Computed values

| Crystal | Symmetry | System | Method | E_vac − E_F [eV] |
|---|---|---|---|---|
| Ba8CuGa2 intermetallic | C2/m | (001) surface plane, 15.0 Å film | PBEsol | 2.3 |